CH3OH* ⟶ CH2OH* + H* at the Si-terminated (011) facet of IrSi (lattice constants b < a < c) was studied in r2SCAN+rVV10//rev-vdW-DF2 (remark: the same calculation in rev-vdW-DF2 missed its lab check), where its activation energy (E_a) relative to the adsorbed reactant state equals 1.56 eV and its energy of the activated complex relative to the reactant in the gas phase equals 0.36 eV. Within RPBE//rev-vdW-DF2, the reaction Mo(N(CH3)2)4* → Mo(N(CH3)2)3* + N(CH3)2* on Mo(110) precovered with 4.6 NH per nm² (cell cross-section 1.75 nm^2) (remark: the reactant is unbound in this method, so this means little) is found to have an activation energy (E_a) relative to the adsorbed reactant state of 0.26 eV. the surface dissociation step CH3CH(CH3)CH3* + * → CH3CH(CH2)CH3* + H* on Al/Co-terminated CoAl(110) was studied in optB88-vdW//rev-vdW-DF2 (remark: the same calculation in rev-vdW-DF2 missed its lab check), where its activation energy (E_a) relative to the adsorbed reactant state equals 0.81 eV and its energy of the activated complex relative to the reactant in the gas phase equals 0.27 eV. the reaction SiH2CH3* → CH3* + SiH2* on Ru(0001) was studied in rev-vdW-DF2 (remark: this method missed its lab check; a bond is so stretched that an adsorbate may be little more than its pieces; the barrier may be far too high, as the path may not begin at the reactant's lowest pose), where its activation energy (E_a) relative to the adsorbed reactant state equals 1.07 eV. Within r2SCAN+rVV10//rev-vdW-DF2, the reaction CH2COH* → CHCOH* + H* on Rh(111) (remark: the same calculation in rev-vdW-DF2 missed its lab check; the slab's lower magnetic state isn't used) is found to have an activation energy (E_a) relative to the adsorbed reactant state of 0.18 eV. the reaction Si2H6* → SiH3SiH2* + H* on Si/Ti-terminated C54-TiSi2(131) (axes a < b < c) was studied in r2SCAN+rVV10//rev-vdW-DF2 (remark: the same calculation in rev-vdW-DF2 missed its lab check), where its activation energy (E_a) relative to the adsorbed reactant state equals 0.03 eV and its energy of the activated complex relative to the reactant in the gas phase equals -1.73 eV. SiH2CH3* dissociation to CH3* + SiH2* on TaSi2(10-12)-Si was studied in RPBE//rev-vdW-DF2, where its activation energy (E_a) relative to the adsorbed reactant state equals 0.96 eV. Within optB88-vdW//rev-vdW-DF2, splitting of molecularly adsorbed Si2 into 2 Si adatoms on Al/Ni-terminated NiAl(110) (remark: the same calculation in rev-vdW-DF2 missed its lab check; the saddle has no imaginary mode on a rigid slab) is found to have an activation energy (E_a) relative to the adsorbed reactant state of 0.25 eV. Within optB88-vdW//rev-vdW-DF2, the reaction AlH2(Me-amd)* → AlH(Me-amd)* + H* on Al/Rh-terminated RhAl(110) (Me-amd: N,N'-dimethylacetamidinate) (remark: the same calculation in rev-vdW-DF2 missed its lab check) is found to have an activation energy (E_a) relative to the adsorbed reactant state of 0.06 eV and an energy of the activated complex relative to the reactant in the gas phase of -3.20 eV. CH2CC(C)CHCHC* dissociation into CH2CCCHCHC* and C* on the Ni/Si-terminated NiSi(111) surface was studied in RPBE//rev-vdW-DF2, where its activation energy (E_a) relative to the adsorbed reactant state equals 1.53 eV. the reaction CCO* → CO* + C* on Ir(111) precovered with 3.9 CO per nm² (1.03 nm² cell) was studied in rev-vdW-DF2 (remark: this method missed its lab check on clean surfaces' barriers), where its activation energy (E_a) relative to the adsorbed reactant state equals 0.67 eV, its transition-state energy relative to the separately adsorbed products equals 1.17 eV and its ΔE_a,app (covered − clean), with gas-phase reference states equals 0.34 eV. SiF3_ad → SiF2_ad + F_ad on δ-Ni2Si (100) (Ni-terminated, axes b < a < c) was studied in rev-vdW-DF2 (remark: this method missed its lab check), where its activation energy (E_a) relative to the adsorbed reactant state equals 0.91 eV.